First-principles data

Within r2SCAN meta-GGA, Co substituting for Cr in Cr2GaC MAX phase (space group P63/mmc) (1 in 16) (remark: doubtful: the cell isn't fully relaxed) is found to have a density of electronic states g(E) within roughly 0.4 eV on either side of the Fermi level of 0.706 states/eV per atom, a spin polarisation of the electronic states near the Fermi level of 46.31 %, a net magnetic moment of the simulation cell (spin only) of 28.24 μ_B and a largest single-site spin moment (m_max) of 2.227 μ_B.
Within DFT (PBEsol), a Rh substitutional on W in hexagonal tungsten mononitride (space group P-6m2) (1 out of 18) is found to have a density of electronic states g(E) within roughly 0.4 eV on either side of the Fermi level of 0.439 states/eV per atom.
Within r2SCAN meta-GGA, a neutral Sc-on-Au antisite (next to 3 Au, 12 Ni and 1 Sc) in ScNi8Au3 (space group R3m) (36-atom cell) (remark: doubtful: the average over energy may be far from the value at the Fermi level itself, and can even change the other way) is found to have a density of electronic states g(E) within roughly 0.4 eV on either side of the Fermi level of 0.948 states/eV per atom.
A neutral native Y interstitial in tetragonal YHfNi (space group P4/nmm) (24-atom host supercell) was studied in r2SCAN meta-GGA, where its density of electronic states g(E) within roughly 0.4 eV on either side of the Fermi level equals 0.706 states/eV per atom.
Within DFT-LDA, tetragonal nickel(II) oxide (space group P4₂/mmc) is found to have a density of electronic states g(E) within roughly 0.4 eV on either side of the Fermi level of 0.532 states/eV per atom.
A neutral O interstitial in Al3BN2P2 (space group P3m1) (32-atom cell) was studied in DFT (PBEsol), where its density of electronic states g(E) within roughly 0.4 eV on either side of the Fermi level equals 0.078 states/eV per atom.
Within rVV10, monoclinic Ta₄WSe₁₀ (space group Cm) is found to have a density of electronic states g(E) within roughly 0.4 eV on either side of the Fermi level of 0.510 states/eV per atom.
Within r²SCAN+SOC, rhombohedral Hf₄Ti₃CN₆ (space group R3m) is found to have a density of electronic states g(E) within roughly 0.4 eV on either side of the Fermi level of 0.336 states/eV per atom.